Simulation summary

r2SCAN+rVV10 gives polar orthorhombic (Pca21) HfO2 (clamped to the polar phase's (011) plane at +1% biaxial strain, in its own lowest orientation) a CN_eff(Hf) of 6.8, an average length of bonds to Hf of 2.137 Å, a CN_eff(O) of 3.4 and an average length of bonds to O of 2.136 Å. r2SCAN+rVV10 predicts that Ga/Ta-substituted SrHfO3 in the perovskite structure (1 Hf-site Ga and 1 Hf-site Ta per 8 f.u.) (lowest-energy config. found, stress = 0, SG P-1) (remark: not checked against measurements) has a CN_eff(Hf) of 6, a largest hafnium shift from the ideal position of 0.00 Å, a mean Ta–X distance (X = bonded atom) of 1.987 Å, a smallest nearest-neighbor distance around Ta of 1.974 Å, a CN_eff(Ta) of 6 and a largest tantalum shift from the ideal position of 0.00 Å. r2SCAN+rVV10 predicts that m-phase HfO2 (P21/c), uncompensated V_O site fraction 1.56% (constrained to polar-phase (111) (ε_biaxial = -2%), own most stable orientation, Hf32O63 per cell) (remark: the monoclinic phase is strongly distorted) has a CN_eff(Hf) of 6.3, an average length of bonds to Hf of 2.108 Å, a CN_eff(O) of 3.3 and an average length of bonds to O of 2.112 Å. r2SCAN+rVV10 predicts that non-polar orthorhombic (Pbcn) Hf0.75Zr0.25O2 with uncompensated vacancies on 1.56% of the O sites (relaxed lattice parameters and positions (zero stress), one Hf24Zr8O63 SQS, no configurational averaging) has a CN_eff(Hf) of 5.8, an average length of bonds to Hf of 2.080 Å, a CN_eff(Zr) of 5.4, an average length of bonds to Zr of 2.097 Å, a CN_eff(O) of 2.9 and an average length of bonds to O of 2.084 Å. r2SCAN+rVV10 predicts that antipolar orthorhombic (Pbca) Hf0.5Zr0.5O2 with uncompensated vacancies on 1.56% of the O sites (clamped to the polar phase's (001) plane at -2% biaxial strain, in its own lowest orientation, one quasi-random Hf16Zr16O63 cell) has a CN_eff(Hf) of 6.8, an average length of bonds to Hf of 2.137 Å, a CN_eff(Zr) of 6.6, an average length of bonds to Zr of 2.146 Å, a CN_eff(O) of 3.4 and an average length of bonds to O of 2.139 Å. r2SCAN+rVV10 predicts that monoclinic P21/c Hf0.5Zr0.5O2 (εxx = εyy = +3% referred to the polar phase's (101) plane, this phase's own lowest-energy orientation, one SQS realization, Hf16Zr16O64) has a CN_eff(Hf) of 6.7, an average length of bonds to Hf of 2.117 Å, a CN_eff(Zr) of 6.7, an average length of bonds to Zr of 2.128 Å, a CN_eff(O) of 3.4 and an average length of bonds to O of 2.120 Å. r2SCAN+rVV10 gives Ruddlesden-Popper Ba2HfO4 ((001) film at +2% biaxial strain, space group I4/mmm) (remark: not checked against measurements; functionals give different space groups) a CN_eff(Hf) of 6, a largest hafnium shift from the ideal position of 0.00 Å and a largest oxygen shift from the ideal position of 0.03 Å.